Calculated properties

r²SCAN ΔSCF gives a Zn atom (neighbours O at 1.92, 1.95 and 2.34 Å; H at 1.64 Å; nearest metal Zn at 2.64 Å; 1.64 Å from the defect) at interstitial H (charge -1; as H on metal; nearest metals Zn at 1.6 Å, Zn at 1.8 Å, Zn at 3.3 Å, Ga at 3.4 Å and Ga at 3.7 Å) in low-density a-InGaZnO<sub>4</sub> (ρ = 5.24 g/cm³) (remark: not checked against measurements; a learned potential made the glass; usually not the lowest form at this charge; without the cell's charged background, about 0.2 eV higher per unit of positive charge) a Zn 2p binding energy relative to the average for zinc in the defect-free film of 0.31 eV.